Crystal & Case & Method & Remark & Hf 4f7/2 BE (vs. E_vac of the adsorbate-free surface, one-point calibration to experiment) [eV] \\
\hline
HfO2(001) (monoclinic, fluorinated, bridging F: 7.6 nm⁻²) & surface Hf atom (bonded to 4 O and 2 F, and to N of the adsorbate; 0.9 Å below the adsorbate-free surface's top heavy atom; one of 2 alike) beside intact adsorbed HfCp(NMe2)3, adsorbed at an areal density of 0.95/nm² & HSE06 ΔSCF on r²SCAN+rVV10 geometries & its lab check passed, but had no case like this; one of several forms of this termination; the surface is metastable, as it has a lower form; its calibration, in a metal, may not carry over; less sure for a transition metal in a compound & 22.56 \\